DFT results

Formula	System	Theory	Remark	Result
free-standing Hf0.5Zr0.5O2 slab (parent phase: polar orthorhombic Pca21, orientation: (100), cation layers: 6)	polar c axis, alternate Hf and Zr layers, 1 × 2 in-plane cell, bare surfaces, 1 Be-for-Hf substitution and 1 O vacancy per 51 Å² cell, dopants in the next-to-outermost cation plane at the face that had the lower vacuum level before doping	r2SCAN+rVV10	not checked against measurements; the doped film is only metastable; the k-mesh can miss a band edge	ionisation energy (face with the higher vacuum level before doping) 7.59 eV; ionisation energy (face with the lower vacuum level before doping) 7.65 eV; electron affinity (face with the higher vacuum level before doping) 3.50 eV; electron affinity (face with the lower vacuum level before doping) 3.57 eV; calculated band gap (counting any surface states) 4.09 eV
freestanding HfO2 membrane with (001) faces and 6 cation layers, derived from the antipolar orthorhombic Pbca polymorph	indexing cell: 10.0 × 5.2 × 5.0 Å, surfaces: bare, defects per 52 Å² cell: 2 Y_Hf and 1 V_O, dopant position: second cation layer	one-shot HSE06 on r2SCAN+rVV10 orbitals and geometries	not checked against measurements; includes a lasting rearrangement of the host; includes a move of the O vacancy to the surface; the k-mesh can miss a band edge	ionisation energy (face near the dopants) 7.31 eV; ionisation energy (far face) 7.84 eV; electron affinity (face near the dopants) 2.38 eV; electron affinity (far face) 2.91 eV; calculated band gap (counting any surface states) 4.93 eV
freestanding ZrO2 membrane with (111) faces and 6 cation layers, derived from the monoclinic P21/c polymorph	clean film with 2 Al on the Zr sublattice and 1 O vacancy per cell (A = 49 Å²), Al in the center layers	one-shot HSE06 on r2SCAN+rVV10 orbitals and geometries	not checked against measurements; the k-mesh can miss a band edge	ionisation energy (face with the higher vacuum level) 7.86 eV; ionisation energy (face with the lower vacuum level) 7.46 eV; electron affinity (face with the higher vacuum level) 2.68 eV; electron affinity (face with the lower vacuum level) 2.28 eV; calculated band gap (counting any surface states) 5.17 eV
freestanding Hf0.5Zr0.5O2 membrane with (011) faces and 8 cation layers, derived from the antipolar orthorhombic Pbca polymorph	indices based on a 10.0 × 5.2 × 5.1 Å unit cell, layered Hf/Zr ordering, 3 adsorbed H2O per face, 73 Å² surface cell	r2SCAN+rVV10	the same calculation in HSE06 missed its lab check; sensitive to the arrangement of H; the k-mesh can miss a band edge	ionisation energy (from the bulk band edge, face with the higher vacuum level) 6.86 eV; ionisation energy (from the bulk band edge, face with the lower vacuum level) 6.74 eV
free-standing HfO2 slab (parent phase: polar orthorhombic Pca21, orientation: (111), cation layers: 6)	polar axis c, with 1 × (OH⁻ added on the positive face and H⁺ added on the negative face), doped with 1 La for Hf and 1 interstitial H per 45 Å² cell, dopants in the middle layers	one-shot HSE06 on r2SCAN+rVV10 orbitals and geometries	not checked against measurements; sensitive to the arrangement of H; the k-mesh can miss a band edge	ionisation energy (polarization's positive face) 7.28 eV; ionisation energy (polarization's negative face) 6.93 eV; electron affinity (polarization's positive face) 1.58 eV; electron affinity (polarization's negative face) 1.22 eV; calculated band gap (counting any surface states) 5.70 eV
free-standing Hf0.5Zr0.5O2 slab (parent phase: polar orthorhombic Pca21, orientation: (010), cation layers: 6)	polar axis c, Hf and Zr in alternate planes, 2×1 cell, bare, doped with 1 Si for Hf per 53 Å² cell, dopants in the middle layers	r2SCAN+rVV10	not checked against measurements; the k-mesh can miss a band edge	ionisation energy (face with the higher vacuum level) 8.15 eV; ionisation energy (face with the lower vacuum level) 7.97 eV; electron affinity (face with the higher vacuum level) 4.29 eV; electron affinity (face with the lower vacuum level) 4.11 eV; calculated band gap (counting any surface states) 3.86 eV
a free-standing (0001) film of 6 cation layers cut from hexagonal (P-3m1) La2O3	indexed on a 3.9 × 3.9 × 6.1 Å cell, 2×2 cell, bare, doped with 1 Si for La and 1 N for O per 53 Å² cell, dopants in the second cation layer	one-shot HSE06 on r2SCAN+rVV10 orbitals and geometries	not checked against measurements; the k-mesh can miss a band edge	ionisation energy (face near the dopants) 5.99 eV; ionisation energy (far face) 5.60 eV; electron affinity (face near the dopants) 1.32 eV; electron affinity (far face) 0.92 eV; calculated band gap (counting any surface states) 4.67 eV
unsupported (210) thin film of brookite-phase TiO2 with 4 cation layers	H2O adsorbed on both surfaces at 4 per 73 Å² each, indexed to lattice parameters 9.2, 5.4 and 5.1 Å	r2SCAN+rVV10	not checked against measurements; sensitive to the arrangement of H; the k-mesh can miss a band edge	ionisation energy (face with the higher vacuum level) 7.38 eV; ionisation energy (face with the lower vacuum level) 7.00 eV; electron affinity (face with the higher vacuum level) 4.65 eV; electron affinity (face with the lower vacuum level) 4.27 eV; calculated band gap (counting any surface states) 2.73 eV
freestanding ZrO2 membrane with (111) faces and 6 cation layers, derived from the monoclinic P21/c polymorph	1 Zr of the second cation layer replaced by Sr, with 1 O vacancy, per 49 Å² cell, no adsorbates	one-shot HSE06 on r2SCAN+rVV10 orbitals and geometries	not checked against measurements; includes a lasting rearrangement of the host; the k-mesh can miss a band edge	ionisation energy (face near the dopants) 7.33 eV; ionisation energy (far face) 7.85 eV; electron affinity (face near the dopants) 2.08 eV; electron affinity (far face) 2.60 eV; calculated band gap (counting any surface states) 5.25 eV
a free-standing (100) film of 6 cation layers cut from polar orthorhombic (Pca21) ZrO2	polar axis c, 1×2 cell, bare, doped with 1 Ca for Zr and 1 O vacancy per 51 Å² cell, dopants in the second cation layer	one-shot HSE06 on r2SCAN+rVV10 orbitals and geometries	not checked against measurements; the k-mesh can miss a band edge	ionisation energy (face near the dopants) 8.88 eV; ionisation energy (far face) 8.35 eV; electron affinity (face near the dopants) 3.70 eV; electron affinity (far face) 3.17 eV; calculated band gap (counting any surface states) 5.18 eV
t-Hf0.5Zr0.5O2 (101) slab in vacuum (P42/nmc, 6 cation layers)	Miller indices referred to a 3.6 × 3.6 × 5.2 Å cell, Hf and Zr alternating plane by plane, unpassivated, 2 Nd on Hf sites and 1 O vacancy per 45 Å² surface cell, dopants in the central layers	one-shot HSE06 on r2SCAN+rVV10 orbitals and geometries	not checked against measurements; includes the doped film's leaving its phase; the k-mesh can miss a band edge; 4f levels left out	ionisation energy (face with the higher vacuum level) 7.70 eV; ionisation energy (face with the lower vacuum level) 7.26 eV; electron affinity (face with the higher vacuum level) 2.38 eV; electron affinity (face with the lower vacuum level) 1.94 eV; calculated band gap (counting any surface states) 5.32 eV
t-ZrO2 (101) slab in vacuum (P42/nmc, 6 cation layers)	1 Nb replacing Zr plus 1 N replacing O per 45 Å² cell, dopants in the surface cation layer, no adsorbates, indices w.r.t. the 3.6 × 3.6 × 5.2 Å cell	one-shot HSE06 on r2SCAN+rVV10 orbitals and geometries	not checked against measurements; the k-mesh can miss a band edge	ionisation energy (face near the dopants) 7.46 eV; ionisation energy (far face) 7.57 eV; electron affinity (face near the dopants) 2.34 eV; electron affinity (far face) 2.45 eV; calculated band gap (counting any surface states) 5.12 eV
freestanding HfO2 membrane with (001) faces and 6 cation layers, derived from the monoclinic P21/c polymorph	(2×1) surface supercell, unpassivated, 2 Sc_Hf + 1 V_O per 53 Å², dopants in the top cation layer	one-shot HSE06 on r2SCAN+rVV10 orbitals and geometries	not checked against measurements; the k-mesh can miss a band edge	ionisation energy (face near the dopants) 7.92 eV; ionisation energy (far face) 8.17 eV; electron affinity (face near the dopants) 2.53 eV; electron affinity (far face) 2.78 eV; calculated band gap (counting any surface states) 5.39 eV
free-standing Hf0.5Zr0.5O2 slab (parent phase: polar orthorhombic Pca21, orientation: (100), cation layers: 6)	polar axis c, Hf and Zr in alternate planes, 1×2 cell, bare, doped with 1 Y for Hf and 1 interstitial H per 51 Å² cell, dopants in the middle layers	r2SCAN+rVV10	not checked against measurements; the doped film is only metastable; the k-mesh can miss a band edge	ionisation energy (face with the higher vacuum level before doping) 7.52 eV; ionisation energy (face with the lower vacuum level before doping) 7.65 eV; electron affinity (face with the higher vacuum level before doping) 3.36 eV; electron affinity (face with the lower vacuum level before doping) 3.49 eV; calculated band gap (counting any surface states) 4.16 eV
free-standing Hf0.5Zr0.5O2 slab (parent phase: polar orthorhombic Pca21, orientation: (001), cation layers: 6)	P along c, Hf/Zr alternating planes, 1×2, +P face capped with 2 OH⁻ and −P face with 2 H⁺, 2×Ga_Hf and 1×V_O per 53 Å² cell, dopants in the topmost cation layer at the H⁺-capped −P face	r2SCAN+rVV10	not checked against measurements; includes a lasting rearrangement of the host; sensitive to the arrangement of H; the k-mesh can miss a band edge	ionisation energy (polarization's positive face) 6.62 eV; ionisation energy (polarization's negative face) 5.63 eV; electron affinity (polarization's positive face) 2.94 eV; electron affinity (polarization's negative face) 1.96 eV; calculated band gap (counting any surface states) 3.67 eV
freestanding HfO2 membrane with (111) faces and 5 cation layers, derived from the cubic Fm-3m polymorph	2 O replaced by 2 F apiece on each surface per 44 Å² cell	r2SCAN+rVV10	not checked against measurements; the film left that phase as it relaxed, and what it became depends on the search; the k-mesh can miss a band edge	ionisation energy (mean of both faces) 9.46 eV; electron affinity (mean of both faces) 4.04 eV; calculated band gap (counting any surface states) 5.43 eV
a free-standing (101) film of 6 cation layers cut from tetragonal (P42/nmc) Hf0.5Zr0.5O2	indexed on a 3.6 × 3.6 × 5.2 Å cell, Hf and Zr in alternate planes, bare, doped with 2 Dy for Hf and 1 O vacancy per 45 Å² cell, dopants in the outermost cation layer	one-shot HSE06 on r2SCAN+rVV10 orbitals and geometries	not checked against measurements; the doped film is only metastable; the k-mesh can miss a band edge; 4f levels left out	ionisation energy (face near the dopants) 7.68 eV; ionisation energy (far face) 7.81 eV; electron affinity (face near the dopants) 2.13 eV; electron affinity (far face) 2.26 eV; calculated band gap (counting any surface states) 5.54 eV
t-ZrO2 (101) slab in vacuum (P42/nmc, 6 cation layers)	indexed with a = 3.6 Å, b = 3.6 Å, c = 5.2 Å, no adsorbates, Nd-doped in the first cation layer, 2 Nd on Zr sites and 1 O vacancy per 45 Å² cell	one-shot HSE06 on r2SCAN+rVV10 orbitals and geometries	not checked against measurements; the k-mesh can miss a band edge; 4f levels left out	ionisation energy (face near the dopants) 7.56 eV; ionisation energy (far face) 7.82 eV; electron affinity (face near the dopants) 2.14 eV; electron affinity (far face) 2.40 eV; calculated band gap (counting any surface states) 5.42 eV
free-standing ZrO2 slab (parent phase: polar orthorhombic Pca21, orientation: (001), cation layers: 6)	bulk polarization along c, 1×2 supercell (53 Å²) containing 1 Be in place of Zr in the central layers and 1 O vacancy, with 2 OH⁻ bound to the positive termination and as many H⁺ to the negative	r2SCAN+rVV10	not checked against measurements; sensitive to the arrangement of H; the k-mesh can miss a band edge	ionisation energy (polarization's positive face) 6.55 eV; ionisation energy (polarization's negative face) 7.19 eV; electron affinity (polarization's positive face) 2.64 eV; electron affinity (polarization's negative face) 3.28 eV; calculated band gap (counting any surface states) 3.91 eV
(10-10) slab in vacuum with 6 cation layers cleaved from bulk wurtzite GaN (space group P6_3mc)	bare 2×1 slab	one-shot HSE06 on r2SCAN+rVV10 orbitals and geometries	not checked against measurements; the k-mesh can miss a band edge	ionisation energy (mean of both faces) 6.50 eV; electron affinity (mean of both faces) 3.63 eV; calculated band gap (counting any surface states) 2.87 eV
freestanding Hf0.5Zr0.5O2 membrane with (001) faces and 6 cation layers, derived from the monoclinic P21/c polymorph	Hf and Zr in alternate planes, 2×1 cell, bare, doped with 1 Ce for Hf per 53 Å² cell, dopants in the second cation layer at the face with the lower vacuum level before doping	one-shot HSE06 on r2SCAN+rVV10 orbitals and geometries	not checked against measurements; the k-mesh can miss a band edge	ionisation energy (face with the higher vacuum level before doping) 8.59 eV; ionisation energy (face with the lower vacuum level before doping) 8.10 eV; electron affinity (face with the higher vacuum level before doping) 3.99 eV; electron affinity (face with the lower vacuum level before doping) 3.51 eV; calculated band gap (counting any surface states) 4.59 eV
free-standing ZrO2 slab (parent phase: polar orthorhombic Pca21, orientation: (100), cation layers: 6)	P ∥ c, bare 1×2 slab cell, 2 In-for-Zr substitution(s) and 1 O vacancy per 51 Å², dopants mid-film	one-shot HSE06 on r2SCAN+rVV10 orbitals and geometries	not checked against measurements; the doped film is only metastable; the k-mesh can miss a band edge	ionisation energy (face with the higher vacuum level) 8.34 eV; ionisation energy (face with the lower vacuum level) 8.10 eV; electron affinity (face with the higher vacuum level) 3.63 eV; electron affinity (face with the lower vacuum level) 3.38 eV; calculated band gap (counting any surface states) 4.72 eV
free-standing (01-11) film of 6 cation layers cut from hexagonal (P-3m1) La2O3	2 Cl for each of 1 O removed from each face per 55 Å² cell, 2×1, Miller indices referred to a 3.9 × 3.9 × 6.1 Å cell	r2SCAN+rVV10	not checked against measurements; the k-mesh can miss a band edge	ionisation energy (mean of both faces) 7.33 eV; electron affinity (mean of both faces) 3.12 eV; calculated band gap (counting any surface states) 4.22 eV
a free-standing (001) film of 4 cation layers cut from θ (C2/m) Al2O3	indexed on a 11.8 × 2.9 × 5.6 Å cell, bare	r2SCAN+rVV10	not checked against measurements; it may have no barrier to the lower form; only metastable; the k-mesh can miss a band edge	ionisation energy (face with the higher vacuum level) 8.61 eV; ionisation energy (face with the lower vacuum level) 6.23 eV; electron affinity (face with the higher vacuum level) 5.62 eV; electron affinity (face with the lower vacuum level) 3.24 eV; calculated band gap (counting any surface states) 2.99 eV
isolated TiO2(101) slab of 6 cation layers cleaved from bulk anatase (I41/amd)	2×1 cell, bare, 2 Lu and 1 V_O per 39 Å² cell with Lu substituted for Ti, dopants in the middle layers	one-shot HSE06 on r2SCAN+rVV10 orbitals and geometries	not checked against measurements; the k-mesh can miss a band edge; 4f levels left out	ionisation energy (face with the higher vacuum level) 8.42 eV; ionisation energy (face with the lower vacuum level) 7.93 eV
free-standing ZrO2 slab (parent phase: polar orthorhombic Pca21, orientation: (101), cation layers: 8)	polar axis ∥ c, 1 O_ads (peroxide)/37 Å² on each face	HSE06 on r2SCAN+rVV10 geometries	this method missed its lab check; it may have no barrier to the lower form; only metastable; the k-mesh can miss a band edge	ionisation energy (from the bulk band edge, polarization's positive face) 6.47 eV; ionisation energy (from the bulk band edge, polarization's negative face) 9.56 eV
isolated TiO2(101) slab of 6 cation layers cleaved from bulk anatase (I41/amd)	(2×1) surface supercell, unpassivated, 1 Zn_Ti + 1 V_O per 39 Å², dopants in the top cation layer	r2SCAN+rVV10	not checked against measurements; the k-mesh can miss a band edge	ionisation energy (face near the dopants) 7.23 eV; ionisation energy (far face) 7.40 eV; electron affinity (face near the dopants) 4.88 eV; electron affinity (far face) 5.05 eV; calculated band gap (counting any surface states) 2.35 eV
free-standing TiO2 in the rutile structure (P42/mnm, (110) slab, thickness = 6 cation layers)	(2×1) surface supercell, unpassivated, 2 Sc_Ti + 1 V_O per 38 Å², dopants in the top cation layer	r2SCAN+rVV10	not checked against measurements; the k-mesh can miss a band edge	ionisation energy (face near the dopants) 6.88 eV; ionisation energy (far face) 7.55 eV; electron affinity (face near the dopants) 4.61 eV; electron affinity (far face) 5.28 eV; calculated band gap (counting any surface states) 2.27 eV
a free-standing (010) film of 6 cation layers cut from polar orthorhombic (Pca21) ZrO2	polar axis c, 2×1 cell, bare, doped with 1 La for Zr and 1 interstitial H per 54 Å² cell, dopants in the second cation layer	one-shot HSE06 on r2SCAN+rVV10 orbitals and geometries	not checked against measurements; the k-mesh can miss a band edge	ionisation energy (face near the dopants) 8.69 eV; ionisation energy (far face) 8.76 eV; electron affinity (face near the dopants) 3.49 eV; electron affinity (far face) 3.56 eV; calculated band gap (counting any surface states) 5.20 eV
t-ZrO2 (101) slab in vacuum (P42/nmc, 6 cation layers)	hkl for a 3.6 × 3.6 × 5.2 Å cell, bare, 1 × (Zr → Ba) and 1 V_O per 45 Å² cell, dopants mid-slab	r2SCAN+rVV10	not checked against measurements; includes the doped film's leaving its phase; the k-mesh can miss a band edge	ionisation energy (face with the higher vacuum level) 7.20 eV; ionisation energy (face with the lower vacuum level) 6.75 eV; electron affinity (face with the higher vacuum level) 3.12 eV; electron affinity (face with the lower vacuum level) 2.67 eV; calculated band gap (counting any surface states) 4.08 eV
a free-standing (001) film of 4 cation layers cut from α-PbO2-type (Pbcn) SnO2	indexed on a 4.7 × 5.7 × 5.2 Å cell, bare	one-shot HSE06 on r2SCAN+rVV10 orbitals and geometries	not checked against measurements; it may have no barrier to the lower form; only metastable; the k-mesh can miss a band edge	ionisation energy (mean of both faces) 8.43 eV; electron affinity (mean of both faces) 6.26 eV
free-standing HfO2 slab (parent phase: polar orthorhombic Pca21, orientation: (100), cation layers: 6)	polar axis c, 1×2 cell, bare, doped with 1 Nb for Hf and 1 N for O per 51 Å² cell, dopants in the middle layers	r2SCAN+rVV10	not checked against measurements; the doped film is only metastable; the k-mesh can miss a band edge	ionisation energy (face with the higher vacuum level) 7.67 eV; ionisation energy (face with the lower vacuum level) 7.56 eV; electron affinity (face with the higher vacuum level) 4.32 eV; electron affinity (face with the lower vacuum level) 4.20 eV; calculated band gap (counting any surface states) 3.36 eV